Computed values

Q: What does r2SCAN+rVV10 give for O-site Ge (next to 1 Zr) in Ruddlesden-Popper Ba2O4Zr (1 out of 20)?
A: The substitution energy E_sub is 8.39 eV.

Task: estimate the DFT-HSE06 result for C substituting for N (site 4 of 4) in TaNb2N3 (P-3m1) (1 in 24).
Answer: substitution energy E_sub 1.18 eV